DFT results

| Crystal | System | Method | Remark | Quadrupole coupling C_Q of ¹⁷O [MHz] |
|---|---|---|---|---|
| amorphous In-Ga-Zn oxide (In:Ga:Zn = 1:1:4) | O atom (bonded to 1 In and 2 Zn; 3.47 Å from the defect) at interstitial H (charge +1; as a hydroxyl; nearest metals Zn at 2.4 Å, Zn at 2.4 Å, Zn at 2.5 Å, Zn at 2.7 Å and Zn at 2.8 Å) | HSE06 on r2SCAN geometries | such values missed their lab check; a learned potential made the glass | 4.05 |